First-principles data

HSE06 on r2SCAN geometries (VASP) predicts that Zr_Ge at the (0001) I3 (T2) stacking fault in germanium (Ge) in P6_3/mmc (defect charge of 0) (remark: not checked against measurements; a lower structure may be missing) has an E_seg at the site nearest the fault plane, negative for binding of 0.337 eV and an E_seg at the most stable site near the fault, negative for binding of -0.005 eV.
a collision-limit estimate on CCSD(T)//PBE0-D3(BJ) predicts that the gas-phase reaction Pd(CO)3 → Pd(CO)2 + CO (remark: not checked against measurements) has a log10 of the upper limit to the high-pressure-limit rate constant (s⁻¹) at 200 °C of 10.3, a log10 of the upper limit to the high-pressure-limit rate constant (s⁻¹) at 300 °C of 11.6 and a log10 of the upper limit to the high-pressure-limit rate constant (s⁻¹) at 400 °C of 12.4.